| Compound | Symmetry | Case | Method | Remark | Atomic spin population (Voronoi partitioning) [electrons] |
|---|---|---|---|---|---|
| 4H-SiC | P6_3mc | P–vacancy complex (PSi–VC), 4H polytype, charge 0, spin 1/2, on the quasi-cubic site of C and the quasi-cubic site of Si, about Cs symmetry, nucleus: Si with 3 C at 1.89 Å, with the most spin | DD-PBE0 on HSE06 geometries | - | 0.379 |
| Si | - | Nb in an interstitial position (Nb_i), charge +1, spin 1, about C3v symmetry, nucleus: Si with 4 Si at 2.35 to 2.36 Å, 4.52 Å from the atom with the most spin, mean of 3 alike | DD-PBE0 on HSE06 geometries | sensitive to the k-mesh | 0.005 |